crystal  symmetry  system  method  remark  E$_{form}$ [eV]
Sc5Ge3  Fmmm  neutral Sc vacancy (11-fold site), 32-atom cell, Ge-rich  SevenNet-l3i5 (machine-learned potential)  -  0.60
Y3AgGa12  P4/mmm  neutral Y vacancy (site 2 of 2), 32-atom cell, from the pure elements  DFT-PBEsol  -  2.78
Mg$_{8}$Pd$_{2}$Sn$_{3}$  Cmmm  neutral Mg monovacancy (V$_{Mg}$) (9-fold site), 26-atom simulation cell, with respect to the elemental phases  SCAN  doubtful: it includes the strain energy of another functional's geometry  0.89
Mg$_{3}$TiTa$_{3}$N$_{8}$  R$\bar{3}$m  neutral Ta on the Mg site (Ta$_{Mg}$), 30-atom simulation cell, with respect to the elemental phases  DFT-r2SCAN  -  -0.38
MgZrPtPd  F-43m  neutral Pd-on-Zr antisite, 32-atom cell, from the pure elements  DFT-PBEsol  -  1.26
Ir$_{3}$B$_{2}$  Fdd2  neutral N in an interstitial position (N$_{i}$), 30-atom simulation cell, B-rich chemical potentials  r²SCAN+SOC  doubtful: it includes the strain energy of another functional's geometry  3.19
CdSnGe$_{2}$O$_{7}$  Imma  neutral Sn on the Cd site (Sn$_{Cd}$), 44-atom simulation cell, with respect to the elemental phases  SevenNet-l3i5 (machine-learned potential)  -  0.52
LaPd$_{4}$Ag$_{2}$  I4/mmm  neutral La monovacancy (V$_{La}$), 28-atom simulation cell, with respect to the elemental phases  DFT-HSE06  doubtful: it includes the strain energy of another functional's geometry  5.33
Ti$_{2}$CoCuAl$_{4}$  R$\bar{3}$m  neutral Al monovacancy (V$_{Al}$) (8-fold site), 32-atom simulation cell, with respect to the elemental phases  DFT-HSE06  doubtful: it includes the strain energy of another functional's geometry  -2.27
MgMn$_{2}$Cl$_{6}$  C2/m  neutral Cl monovacancy (V$_{Cl}$) (next to 2 Mg and 1 Mn), 36-atom simulation cell, with respect to the elemental phases  DFT-r2SCAN  not the ground state; doubtful: it includes the strain energy of another functional's geometry  4.64
Pd$_{3}$AuP$_{8}$  R$\bar{3}$  neutral P monovacancy (V$_{P}$) (next to 1 Au, 1 P and 2 Pd), 24-atom simulation cell, with respect to the elemental phases  DFT-PBEsol  -  1.69
Al2TaNbO8  Cm  neutral Al vacancy (site 1 of 2), 36-atom cell, from the pure elements  DFT-HSE06  -  13.86
NiAu$_{5}$Cu$_{6}$  Cmmm  neutral Au monovacancy (V$_{Au}$) (site 1 of 3), 36-atom simulation cell, with respect to the elemental phases  DFT-PBEsol  -  1.19
PtGeTe  Pca21  neutral Te vacancy, 24-atom cell, from the pure elements  DFT-PBEsol  -  2.32
Sn$_{2}$BiSb$_{3}$Te$_{8}$  Cm  neutral Sb monovacancy (V$_{Sb}$) (site 2 of 3), 42-atom simulation cell, with respect to the elemental phases  LAK  doubtful: it includes the strain energy of another functional's geometry  0.20
Hf$_{2}$MoPd  Fm$\bar{3}$m  neutral Pd monovacancy (V$_{Pd}$), 32-atom simulation cell, with respect to the elemental phases  AM05  doubtful: it includes the strain energy of another functional's geometry  3.45